At the MACE-MPA-0 (machine-learned potential) level, AlGaN₄Sb₂ (P3m1) shows an average volume per atom of 15.4 Å³ per atom.
At the GGA-PBE level, La₅O₉Y (R3) shows an average volume per atom of 16.1 Å³ per atom.
At the LAK level, HfRe₃VZr (P6₃mc) (+3% (0001) biaxial strain) shows a computed band gap E_g of 0.00 eV.
According to GGA-PBE, a sheet of WMoS2Se2 has a lowest Γ-point phonon frequency excluding acoustic modes (imaginary reported as negative) of 114.9 cm^-1.
According to SevenNet-l3i5 (machine-learned potential), AlS₃Y (R-3c) has a lowest Γ-point phonon frequency excluding acoustic modes (imaginary reported as negative) of -129.7 cm^-1.
According to GGA-PBE, C₃GeSi₃Sn (P3m1) (+1.5% (10-10) biaxial strain) has a density of electronic states g(E) within roughly 0.2 eV on either side of the Fermi level of 0.154 states/eV per atom.
According to vdW-DF-C09, Hf₂O₈SnZr (P1) ([001] axis strained by +2.4%, remaining dimensions unchanged) (remark: doubtful) has an orientationally averaged effective hole mass (harmonic average) of 2.721 m₀.
At the GGA-PBE level, Mn₆N₂PdRu (P4/mmm) (remark: doubtful) shows a net magnetization of 1.20 Bohr magnetons per atom.
According to rigid-ion Morse (force field), MgMnO₂ (P3m1) has a G_VRH of 22.89 GPa, a modulus of elasticity (Hill average) of 63.94 GPa, a C11 of 151.4 GPa, a C12 of 84.21 GPa, a C13 of 71.39 GPa and a C33 of 171.2 GPa.
According to SevenNet-0+D3(BJ) (machine-learned potential), Ca₃Cl₂Ga₂O₅ (I4/mmm) (uniaxially strained by +2% along [110]) has a total energy per atom referenced to zero strain of 3.229 meV per atom and a uniaxial stress (tension positive) of 3.720 GPa.
At the LDA level, MgO₄Sn₂Zn (P4mm) (in the unit cell of CdSn₂ZnO₄) (remark: doubtful) shows an orientationally averaged effective hole mass (harmonic average) of 1.079 m₀.
According to MACE-MPA-0 (machine-learned potential), CuPdSn₈ (C222) has an average volume per atom of 24.6 Å³ per atom.